PdPt3Te8 (C2/m); hybrid DFT (HSE06); computed monolayer bandgap E_g: 0.60 eV
Nd(NH2SO3)3·2H2O (P-1); hybrid DFT (HSE06) (remark: 4f levels left out); computed monolayer bandgap E_g: 6.85 eV
CmBr3 (Cmcm); hybrid DFT (HSE06); computed monolayer bandgap E_g: 4.27 eV
Cl4CoMg (P2/m); hybrid DFT (HSE06); computed monolayer bandgap E_g: 4.39 eV
HfI6Li2 (R-3); hybrid DFT (HSE06); computed monolayer bandgap E_g: 3.15 eV
Ge3AsP2 (C2/m); hybrid DFT (HSE06); computed monolayer bandgap E_g: 2.41 eV
PaS4Sb (C2/m); r²SCAN+rVV10; computed monolayer bandgap E_g: 1.33 eV; computed E_g,dir (monolayer): 1.44 eV; computed monolayer band gap with spin-orbit coupling: 1.19 eV
GaO3Sb (R-3); hybrid DFT (HSE06); computed monolayer bandgap E_g: 5.24 eV
C28H22Cd3O20P4 (P-1); r²SCAN+rVV10; computed monolayer bandgap E_g: 3.81 eV; computed E_g,dir (monolayer): 3.83 eV
C12H10O2PbS2 (P21/c); hybrid DFT (HSE06); computed monolayer bandgap E_g: 1.86 eV
MgMn2O8 (P-3m1); hybrid DFT (HSE06); computed monolayer bandgap E_g: 3.08 eV
PS2Se2Y (P-1); hybrid DFT (HSE06); computed monolayer bandgap E_g: 2.66 eV
I2LaSe2 (P-1); r²SCAN+rVV10; computed monolayer bandgap E_g: 1.58 eV; computed E_g,dir (monolayer): 1.59 eV; computed monolayer band gap with spin-orbit coupling: 1.55 eV
Cu2Ga2Se7Cl8 (C2/c); r²SCAN+rVV10; computed monolayer bandgap E_g: 1.83 eV
SbTe2 (Cmce); r²SCAN+rVV10; computed monolayer bandgap E_g: 0.00 eV
Ti5P2Te4 (R-3m); r²SCAN+rVV10; computed monolayer bandgap E_g: 0.00 eV
PS4Sc (P21/c); r²SCAN+rVV10; computed monolayer bandgap E_g: 2.18 eV
AlAuTe2 (Ibam); hybrid DFT (HSE06); computed monolayer bandgap E_g: 2.35 eV
C14H16MnN2O6 (P21/c); hybrid DFT (HSE06); computed monolayer bandgap E_g: 3.40 eV
Bi2S3 (R-3m); hybrid DFT (HSE06); computed monolayer bandgap E_g: 1.72 eV
ClGaSe (Pmn21); hybrid DFT (HSE06); computed monolayer bandgap E_g: 4.01 eV
NbSe2 (P63/mmc); hybrid DFT (HSE06); computed monolayer bandgap E_g: 0.50 eV
NbO10V3 (P-4m2); hybrid DFT (HSE06); computed monolayer bandgap E_g: 2.94 eV
BrGdO (P4/nmm); hybrid DFT (HSE06); computed monolayer bandgap E_g: 5.94 eV
AlSe3Y (Cmc21); hybrid DFT (HSE06); computed monolayer bandgap E_g: 2.77 eV
SeSi (Cmc21); hybrid DFT (HSE06); computed monolayer bandgap E_g: 1.24 eV
PdSe5Ta (Cmcm); r²SCAN+rVV10; computed monolayer bandgap E_g: 0.00 eV
ordered GeI0.5Br1.5 (C2/m); r²SCAN+rVV10; computed monolayer bandgap E_g: 2.49 eV; computed E_g,dir (monolayer): 2.66 eV; computed monolayer band gap with spin-orbit coupling: 2.40 eV
NiSe2Te (P21); hybrid DFT (HSE06); computed monolayer bandgap E_g: 1.75 eV
At2Gd2Pb (P-3m1); r²SCAN+rVV10; computed monolayer bandgap E_g: 0.34 eV; computed E_g,dir (monolayer): 0.72 eV; computed monolayer band gap with spin-orbit coupling: 0.00 eV
ordered VI0.5Br1.5 (C2/m); hybrid DFT (HSE06); computed monolayer bandgap E_g: 3.92 eV
HfSSe2 (P21/m); r²SCAN+rVV10; computed monolayer bandgap E_g: 0.75 eV; computed E_g,dir (monolayer): 1.02 eV; computed monolayer band gap with spin-orbit coupling: 0.71 eV